Formula & Space group & Case & Method & Remark & Result & measured \\
\hline
gold & Fm-3m, No. 225 & - & GGA-PBEsol & - & incompressibility 176 GPa & bulk modulus = 167 GPa (fcc, commercial purity) \\
As2InB3N6 & P3m1, No. 156 & 8 GPa & GFN1-xTB (tight binding) & - & D(E) averaged from about 0.4 eV below to about 0.4 eV above EF 0.368 states/eV per atom & - \\
MgZn4O5 & C2/m & +2.25% uniaxial strain along [001] & HSE06@PBE & - & calculated electronic band gap 3.13 eV & Zn0.8Mg0.2O (alloy, wurtzite, P63mc): optical gap = 3.75 eV (film, 300 K, nominal composition, Mg fraction 0.1725 by EDX, Tauc plot of absorption) \\
CuZnO2 & C2/m, No. 12 & - & GGA-PBEsol & - & calculated electronic band gap 0.00 eV & - \\
tantalum diselenide & - & 2D form & r²SCAN & - & D(E) averaged from about 0.2 eV below to about 0.2 eV above EF 0.573 states/eV per atom & - \\
TiPtZn2 & Fm-3m, No. 225 & - & GGA-PBEsol & - & ρ 11.07 g/cm³; ⟨dNN⟩ 2.631 angstrom; lattice constant a 6.076 angstrom; mean distance between the platinum site and the 8 closest atoms 2.631 angstrom & - \\
Suzuki-type Li6MgCl8 & Fm-3m, No. 225 & - & r²SCAN & - & calculated Eg (direct) 7.051 eV & - \\
InGaAlP3 & P3m1, No. 156 & - & GFN1-xTB (tight binding) & - & elastic stiffness coefficient c44 28.69 GPa & - \\
Ga2AlAs3 & Imm2 & +1.6% uniaxial strain along [010] & GFN1-xTB (tight binding) & without LO-TO splitting & maximum zone-center phonon frequency (no LO-TO splitting) 319 cm-1 & - \\
InAlPAs & Pmm2 & - & GW (G0W0 from PBE) & - & calculated Eg (direct) 1.497 eV & - \\
Ni2SO & P4/mmm, No. 123 & - & GGA-PBE & doubtful & elastic stiffness coefficient c13 93.59 GPa; elastic stiffness coefficient c33 326.8 GPa; elastic stiffness coefficient c44 23.78 GPa; Poisson's ratio νH in the Hill approximation 0.372; longitudinal sound velocity vl (polycrystalline) 6.058 km/s; polycrystalline shear wave velocity 2.731 km/s & - \\
rock-salt TiN & Fm-3m & +1.5% uniaxial strain along [111], other dimensions held & GGA-PBEsol & - & lowest optical-branch frequency at the BZ center (negative for an imaginary mode) 515.5 cm-1 & - \\
ordered CdSe0.5Te0.5 & P-4m2, No. 115 & - & GGA-PBEsol & - & mean atomic volume 30.8 Å3/atom & - \\
NaLi5Mn3F18 & C2, No. 5 & - & r²SCAN & - & max. atomic spin moment ms 2.820 μ_B & - \\
NbP & P-6m2 & - & r²SCAN & - & D(E) averaged from about 0.2 eV below to about 0.2 eV above EF 0.223 states/eV per atom; ⟨vF⟩ 3.425 10⁵ m/s & - \\
CuInBr4 & P2/m, No. 10 & - & DFT-LDA & - & lowest optical-branch frequency at the BZ center (negative for an imaginary mode) 16.19 cm-1 & - \\
SrIr2 & Fd-3m, No. 227 & +2% biaxial strain parallel to (001), zero out-of-plane strain & PW91 & - & D(E) averaged from about 0.2 eV below to about 0.2 eV above EF 1.166 states/eV per atom; strain energy per atom 14.79 meV per atom; half-trace of the in-plane stress tensor (compression negative) 5.694 GPa & - \\
gallium(II) sulfide & R-3m, No. 166 & - & DFT-LDA & - & incompressibility 37 GPa & GaS (P63/mmc): bulk modulus = 37 GPa \\
KBiTe2 & R-3m, No. 166 & +1.6% biaxial strain parallel to (0001), zero out-of-plane strain & r²SCAN & - & strain energy per atom 3.959 meV per atom; half-trace of the in-plane stress tensor (compression negative) 1.027 GPa & - \\
ordered Ge0.5Si0.5N & P3m1, No. 156 & - & PBE+D3(BJ) & - & ΔEf -0.51 eV per atom & - \\
TiSSe & Cm, No. 8 & - & r²SCAN & - & calculated electronic band gap 0.00 eV & - \\
Ga2Al2GeO8 & C2/m, No. 12 & uniaxially strained by +2.4% along [001] & MACE-MPA-0+D3(BJ) (machine-learned potential) & - & strain energy per atom 4.210 meV per atom; uniaxial stress σ (positive in tension) 5.271 GPa & - \\
Ta4TiN5 & P-6m2, No. 187 & - & PET-OMat-S (machine-learned potential) & without LO-TO splitting & maximum zone-center phonon frequency (no LO-TO splitting) 613 cm-1 & - \\
L12 Ag3Au & - & - & BLYP & - & D(E) averaged from about 0.2 eV below to about 0.2 eV above EF 0.292 states/eV per atom & - \\